Calculated properties

crystal & space group & system & functional & atomic volume [Å3/atom] \\
\hline
tetragonal Cu$_4$NaO$_5$ & No. 87 & no spin & r2SCAN meta-GGA & 10 \\
orthorhombic AsCu$_3$MoSe$_3$ & No. 28 & - & r2SCAN meta-GGA & 22 \\
EuCo2B2 & I4/mmm & - & r2SCAN meta-GGA & 13 \\
triclinic Bi$_7$ILa$_7$O$_{32}$Pm & No. 1 & - & r2SCAN meta-GGA & 15 \\
tetragonal Be$_8$Cu$_7$Ni$_2$Pb & No. 129 & - & DFT (PBEsol) & 11 \\
triclinic As$_{23}$SbSe$_{24}$TcTe$_{23}$ & No. 1 & - & r2SCAN+rVV10 & 29 \\
trigonal C$_3$Hf$_2$Mo & No. 164 & no spin & r2SCAN meta-GGA & 12 \\
hexagonal GaO$_3$Sc & No. 185 & - & r2SCAN meta-GGA & 11 \\
orthorhombic Bi$_2$HgSn & No. 59 & - & r2SCAN+rVV10 & 29 \\
monoclinic Mo$_2$OS$_3$ & No. 8 & - & r2SCAN meta-GGA & 18 \\
La4Cu3WO12 & P21/c & - & r2SCAN+U & 13 \\
orthorhombic As$_4$BeSi$_2$Zn & No. 17 & - & r2SCAN meta-GGA & 20 \\
triclinic BeCdIn$_8$PbSe$_{20}$Zn$_4$ & No. 1 & - & r2SCAN+rVV10 & 27 \\
monoclinic HgTe$_4$Zn$_3$ & No. 6 & - & r2SCAN+rVV10 & 30 \\
tetragonal AlGaRu & No. 107 & - & r2SCAN meta-GGA & 14 \\
HfW7N12 & P-31m & - & r2SCAN meta-GGA & 11 \\